DFT results

crystal, case, functional, remark, result
"Si₃N₄ (amorphous, 4.3 NH₂ + 4.3 NH per nm²)", "Hf atom (bonded to 4 Cl, and to 2 N of the surface) of intact adsorbed HfCl4, adsorbed at an areal density of 0.86/nm²", r2SCAN ΔSCF on r2SCAN+rVV10 geometries, "not checked against measurements; one small patch, and a learned potential made the glass; the surface is metastable, as it has a lower form; less sure, as electrons probably drifted into a level that the hole pulls down; less sure for a transition metal in a compound", core-level Hf 4f7/2 binding-energy shift (relative to Hf bonded to 4 Cl in gaseous HfCl4) -3.06 eV; final-state (screening) part of the Hf 4f7/2 shift (relative to Hf bonded to 4 Cl in gaseous HfCl4) -1.31 eV
added Co atom in a-SiOCN (11% H), "charge q = -1, EF − E_VBM = Eg/2, mean of the per-cell minimum-energy sites", DD-PBE0 on r2SCAN geometries, not checked against measurements; the glass is a bond-switching model; an electronic state is unsure; this method may prefer other sites, solution energy (against a free Co atom) -0.02 eV